Computed values

According to PET-OMat-S (machine-learned potential), WAl<sub>3</sub> (No. 123) has a ΔE<sub>f</sub> of 0.05 eV atom⁻¹.

At the MACE-MPA-0 (machine-learned potential) level, ordered LaMn<sub>2</sub>Al<sub>1.5</sub>Ga<sub>0.5</sub>C (No. 107) shows a S-wave velocity of the polycrystalline material of 3.466 km/s and a Debye temperature from elastic constants of 459.9 K.

According to DFT (PBEsol), BaNi<sub>2</sub>Si (No. 166) has a ΔE<sub>f</sub> of -0.47 eV atom⁻¹.

According to r2SCAN meta-GGA, Rh<sub>2</sub>PdZn<sub>3</sub> (No. 123) (-0.5% isotropic strain within the (100) plane) has a density of electronic states g(E) within roughly 0.2 eV on either side of the Fermi level of 0.363 states/eV per atom, a ΔE vs. the undeformed cell of 0.418 meV atom⁻¹ and a direction-averaged in-plane stress σ<sub>ip</sub> (positive for tension) of -1.039 GPa.

At the r2SCAN+rVV10 level, Cd<sub>3</sub>Sb<sub>2</sub>S<sub>4</sub>Te<sub>2</sub> (No. 166) shows a volume per atom of 24.4 A^3/atom.

According to MACE-MPA-0 (machine-learned potential), LaPtBN (No. 129) has a ΔE<sub>f</sub> of -1.23 eV atom⁻¹.

At the TM level, MoRuNi<sub>2</sub> (No. 139) shows a ΔE<sub>f</sub> of 0.01 eV atom⁻¹.

At the DFT (PBEsol) level, Cd<sub>3</sub>Mg<sub>3</sub>S<sub>2</sub>Se<sub>4</sub> (No. 156) shows a bulk elastic modulus of 52 GPa.

According to EAM (force field), Ti<sub>2</sub>PdAl<sub>8</sub> (No. 123) (remark: doubtful: it relaxed to a cell whose proportions differ from the given one's by over 8%) has a Hill shear modulus of 22.71 GPa, a Young's modulus E in the Hill approximation of 61.51 GPa, a second-order elastic constant C<sub>11</sub> of 90.82 GPa, a second-order elastic constant C<sub>12</sub> of 59.47 GPa, a second-order elastic constant C<sub>13</sub> of 60.91 GPa and a second-order elastic constant C<sub>33</sub> of 88.46 GPa.

At the PBE0+SOC level, Cs<sub>2</sub>CaH<sub>2</sub>F<sub>2</sub> (No. 139) (external pressure of 1 GPa) (remark: without LO-TO splitting) shows a maximum zone-center phonon frequency (no LO-TO splitting) of 953 1/cm.

At the r2SCAN meta-GGA level, BaCN2 (R-3m) shows a computed E<sub>g</sub>^dir of 4.209 eV.

At the MACE-MPA-0+D3(BJ) (machine-learned potential) level, HfSeH<sub>2</sub> (No. 166) shows a volume per atom of 12.3 A^3/atom.

At the DFT (PBEsol) level, Cu<sub>2</sub>In (No. 63) (external pressure of 2 GPa) shows a volume per atom of 14.4 A^3/atom.

At the HSE06 hybrid DFT level, K2BaTa2O7 (I4/mmm) shows a lattice parameter a of 4.007 Å, a length of lattice vector c of 22.02 Å, a mass density of 6.474 g/cc, an average nearest-neighbor distance of 2.157 Å, a shortest O–neighbor distance in the first coordination shell of 1.836 Å and a largest O–ligand distance in the first coordination shell of 2.167 Å.

According to CHGNet 0.3.0+D3(BJ) (machine-learned potential), Pb2CdI6 (P-31m) (at 3 GPa) (remark: doubtful: it relaxed to a cell whose proportions differ from the given one's by over 8%; without LO-TO splitting) has a maximum zone-center phonon frequency (no LO-TO splitting) of 127 1/cm.

According to r2SCAN meta-GGA, Al5P4As (I-4) (at 0.5 GPa) has a lattice parameter a of 8.698 Å, a length of lattice vector c of 5.502 Å, a mass density of 2.663 g/cc, an average nearest-neighbor distance of 2.373 Å, a shortest As–neighbor distance in the first coordination shell of 2.439 Å and a largest As–ligand distance in the first coordination shell of 2.439 Å.

According to PET-OMAD-S (machine-learned potential), Ti<sub>6</sub>Al<sub>3</sub>CN<sub>2</sub> (No. 12) (lattice fixed to that of Hf<sub>6</sub>Al<sub>3</sub>CN<sub>2</sub>) has a softest optical mode frequency at q = 0 (negative if unstable) of 127.4 1/cm.

At the GAM level, BaTa<sub>2</sub>O<sub>6</sub> (barium metatantalate) (No. 123) shows a volume per atom of 14.5 A^3/atom.

At the r2SCAN meta-GGA level, PdO<sub>2</sub> (palladium dioxide) (No. 205) shows a mass density of 6.886 g/cc, an average nearest-neighbor distance of 1.702 Å, a lattice parameter a of 5.111 Å and an average O-site bond length (first coordination sphere) of 1.444 Å. In experiments on PdO2 (rutile, P42/mnm), the density is 7.44 g/cm³ (powder, pycnometric).

At the HSE06 hybrid DFT level, V<sub>2</sub>Ni (No. 69) shows a density of electronic states g(E) within roughly 0.2 eV on either side of the Fermi level of 0.671 states/eV per atom and a mean Fermi velocity ⟨v<sub>F</sub>⟩ of 4.538 10⁵ m/s.

At the r2SCAN meta-GGA level, Sr<sub>2</sub>TaNbO<sub>7</sub> (No. 8) (-4.5% (001) biaxial strain, out-of-plane dimension fixed) (remark: without LO-TO splitting) shows a maximum zone-center phonon frequency (no LO-TO splitting) of 949 1/cm.

At the rVV10 level, TaHf<sub>2</sub>S<sub>2</sub>Se<sub>4</sub> (No. 156) shows a second-order elastic constant C<sub>33</sub> of 46.45 GPa, a second-order elastic constant C<sub>44</sub> of 12.17 GPa and a polycrystalline Poisson's ratio ν (Hill average) of 0.236.

According to HISS, Pd<sub>4</sub>Ag (No. 166) has a computed bandgap of 0.00 eV.

According to DFT (PBEsol), stannite-type Cu₂HgSnTe₄ ([110]–[001] shear strain: +2.25%) has a softest optical mode frequency at q = 0 (negative if unstable) of 36.07 1/cm.